## Mn3Co4Ge in I4/mmm
DFT-r2SCAN results
wavenumber of the lowest-lying optical phonon at the Brillouin zone centre (negative if imaginary): 179.2 cm-1